Computed values

## ScInAl2O6 [R3], -1.5% uniaxial strain along [0001]
GGA-PBE results
a-axis length: 5.168 Å
unit-cell edge length c: 13.23 Å
density: 5.041 g/cm3
mean nearest-neighbour (NN) spacing: 1.938 Å
minimum first-shell distance around Al: 1.893 Å
maximum distance from Al to its first-shell neighbors: 2.000 Å